Calculated properties

Crystal & Case & Theory & Remark & log10(k/s⁻¹) from the adsorbed state at 250 °C \\
\hline
wurtzite ZnO(0001) surface hydroxylated with 5.6 OH/nm² at bridging sites & reaction aniline → NHPh* + H* (by N-H scission), in-plane cell area 1.08 nm², pressure of the gas 10 Pa & transition-state theory on optB88-vdW//r²SCAN+rVV10 & r2SCAN+rVV10 missed its lab check on sticking probabilities; includes a rearrangement of the surface; the polar slab has an unscreened field & 10.3 \\
a-Si3N4 surface bearing 4.3 NH2 groups and 4.3 NH groups per nm² & reaction W(CO)6 → WC6O6* (in which the surface's Si-N bond parts), in-plane cell area 1.16 nm², pressure of the gas 10 Pa & transition-state theory on optB88-vdW//r²SCAN+rVV10 & r2SCAN+rVV10 missed its lab check on sticking probabilities; its edge-sharing tetrahedra may be unusually reactive; one patch of a glass that a learned potential made; the slab has a lower form & 0.2 \\
a-SiO2 with a surface OH coverage of 4.1 per nm² & reaction O-[C3H9Si]* + Hf(MeCp)2Me(OMe) → O-Hf(MeCp)2(OMe)* + [C3H9Si]Me (Hf(MeCp)2Me(OMe) = methoxo(methyl)bis(methylcyclopentadienyl)hafnium) at a full inhibitor layer of (dimethylamino)trimethylsilane (bound by SiMe3(NMe2) + H* → SiC3H9* + C2H7N; 2.8 per nm²), less one molecule per cell,, in-plane cell area 1.45 nm², pressure of the gas 10 Pa & transition-state theory on HSE06-D3(BJ)//r²SCAN+rVV10 & not checked against measurements; an unconfirmed saddle; one patch of a glass that a learned potential made; the slab has a lower form; with estimated vibrations & -12.0 \\
clean TiN (100) facet & reaction Ru(C6H6)(chd) → Ru(chd)* + C6H6* (Ru(C6H6)(chd) = (benzene)(1,3-cyclohexadiene)ruthenium) at a full inhibitor layer of aniline (bound by aniline → C6H6N* + ½ H2; 4.5 per nm²), in-plane cell area 1.78 nm², pressure of the gas 10 Pa & transition-state theory on rev-vdW-DF2//r²SCAN+rVV10 & not checked against measurements; a structure isn't fully relaxed; from a constrained structure, not a true saddle; with estimated vibrations & -51.2 \\
amorphous HfO2 with 6.7 OH per nm² & reaction [C5H7O2]* + HfCp(NMe2)3 → NMe2* + [C5H7O2]Hf(C5H5)(NMe2)2* (HfCp(NMe2)3 = (cyclopentadienyl)tris(dimethylamido)hafnium) at a full inhibitor layer of acetylacetone (enol) (bound by Hacac + OH* → C5H7O2* + H2O; 3.3 per nm²), less one molecule per cell,, 1.19 nm² cell, gas at 10 Pa & transition-state theory on rev-vdW-DF2//r²SCAN+rVV10 & not checked against measurements; a higher saddle may lie on the way; from a constrained structure, not a true saddle; one patch of a glass that a learned potential made; with estimated vibrations & -16.0 \\
clean tungsten (110) surface & reaction HfCp2Cl2 → C10H9Cl2Hf* + H* (by C-H scission; HfCp2Cl2 = dichlorobis(cyclopentadienyl)hafnium) at a full inhibitor layer of acetic acid (bound by AcOH → C2H3O2* + ½ H2; 7.4 per nm²), less one molecule per cell,, in-plane cell area 1.48 nm², pressure of the gas 10 Pa & transition-state theory on optB88-vdW//r²SCAN+rVV10 & not checked against measurements; from a constrained structure, not a true saddle; with estimated vibrations & -29.8 \\
a-Al2O3 with a surface OH coverage of 7.2 per nm² & reaction Ru(tmm)(CO)3 → Ru(tmm)(CO)2* + CO (Ru(tmm)(CO)3 = tricarbonyl(trimethylenemethane)ruthenium) at a full inhibitor layer of bis(dimethylamino)dimethylsilane (bound by SiMe2(NMe2)2 + H* → SiC4H12N* + C2H7N; 1.8 per nm²), in-plane cell area 1.11 nm², pressure of the gas 10 Pa & transition-state theory on rev-vdW-DF2//r²SCAN+rVV10 & not checked against measurements; from a constrained structure, not a true saddle; one patch of a glass that a learned potential made; the slab has a lower form; with estimated vibrations & -11.5 \\
bare Pt(111) & reaction BuSH → C4H9S* + H* (by C-H scission; BuSH = butanethiol), 1.07 nm² cell, gas at 10 Pa & transition-state theory on optB88-vdW//r²SCAN+rVV10 & r2SCAN+rVV10 missed its lab check on sticking probabilities; its electronic state is in doubt; with estimated vibrations & 3.6 \\
native copper oxide modeled as Cu2O(100) with 5.6 bridging OH nm⁻² & reaction O-H* + Ru(PhEt)(Et-chd) → O-Ru(Et-chd)(PhEt·H)* (Ru(PhEt)(Et-chd) = (1-ethyl-1,4-cyclohexadiene)(ethylbenzene)ruthenium), in-plane cell area 1.43 nm², pressure of the gas 10 Pa & transition-state theory on optB88-vdW//r²SCAN+rVV10 & r2SCAN+rVV10 missed its lab check on sticking probabilities; a lower path may exist; crowded by its periodic images; with estimated vibrations & -2.7 \\
clean NiAl (110) facet & reaction MoO2Cl2 → MoOCl2* + O*, in-plane cell area 0.92 nm², pressure of the gas 10 Pa & transition-state theory on rev-vdW-DF2//r²SCAN+rVV10 & this method missed its lab check on sticking probabilities; a structure isn't fully relaxed; other bonds change too; with estimated vibrations & 5.8 \\
m-ZrO2(-111) hydroxylated with 4.5 bridging OH nm⁻² & reaction O-[C4H12NSi]* + Zr(NMe2)4 → O-Zr(NMe2)3* + [C4H12NSi]NMe2* (Zr(NMe2)4 = tetrakis(dimethylamido)zirconium) at a full inhibitor layer of bis(dimethylamino)dimethylsilane (bound by SiMe2(NMe2)2 + H* → SiC4H12N* + C2H7N; 2.3 per nm²), less one molecule per cell,, in-plane cell area 1.33 nm², pressure of the gas 10 Pa & transition-state theory on HSE06-D3(BJ)//r²SCAN+rVV10 & not checked against measurements; an unconfirmed saddle; with estimated vibrations & -27.4 \\
Ru(0001), with a quarter layer of O in hcp hollows (2×2) & reaction MoO2Cl2 → MoOCl2* + O*, 1.01 nm² cell, gas at 10 Pa & transition-state theory on rev-vdW-DF2//r²SCAN+rVV10 & this method missed its lab check on sticking probabilities; a higher saddle may lie on the way; with estimated vibrations & 7.6 \\
clean copper (111) surface & reaction [C2H3O2]* + Ta(NMe2)5 → NMe2* + [C2H3O2]Ta(NMe2)4* (Ta(NMe2)5 = pentakis(dimethylamido)tantalum) at a full inhibitor layer of acetic acid (bound by AcOH → C2H3O2* + ½ H2; 6.7 per nm²), less one molecule per cell,, in-plane cell area 1.48 nm², pressure of the gas 10 Pa & transition-state theory on optB88-vdW//r²SCAN+rVV10 & not checked against measurements; a surface atom is drawn up, over an unknown barrier; from a constrained structure, not a true saddle; the constraint may raise the top; with estimated vibrations & 0.2 \\
H-terminated Si(100)-(2×1), one H per surface dimer atom & reaction Si-H* + Ru(tmm)(CO)3 → Si-Ru(CO)3(tmm·H)* (Ru(tmm)(CO)3 = tricarbonyl(trimethylenemethane)ruthenium) at a full inhibitor layer of butylphosphonic acid (bound by BuPO3H2 + H* → PC4H10O3* + H2; 5.1 per nm²), in-plane cell area 1.18 nm², pressure of the gas 10 Pa & transition-state theory on HSE06-D3(BJ)//r²SCAN+rVV10 & not checked against measurements; a surface atom is drawn up, over an unknown barrier; from a constrained structure, not a true saddle; its electronic state is in doubt; other bonds change too; with estimated vibrations & -48.5 \\
clean molybdenum (110) surface & reaction [C6H17N2Si]* + Mo(cht)(CO)3 → [C6H17N2Si]Mo(cht)(CO)2* + CO (Mo(cht)(CO)3 = tricarbonyl(cycloheptatriene)molybdenum) at a full inhibitor layer of bis(dimethylamino)dimethylsilane (bound by SiMe2(NMe2)2 → SiC6H17N2* + ½ H2; 2.0 per nm²), in-plane cell area 1.54 nm², pressure of the gas 10 Pa & transition-state theory on optB88-vdW//r²SCAN+rVV10 & not checked against measurements; an unconfirmed saddle; with estimated vibrations & -5.9 \\
AlN(0001) with 3/4 ML NH2 and 1/4 ML NH3 on the top-layer Al atoms & reaction N-H* + Ru(cymene)(chd) → N-Ru(chd)(cymene·H)* (Ru(cymene)(chd) = (1,3-cyclohexadiene)(p-cymene)ruthenium), in-plane cell area 1.00 nm², pressure of the gas 10 Pa & transition-state theory on HSE06-D3(BJ)//r²SCAN+rVV10 & r2SCAN+rVV10 missed its lab check on sticking probabilities; a lower path may exist; crowded by its periodic images; the polar slab has an unscreened field; with estimated vibrations & -14.7 \\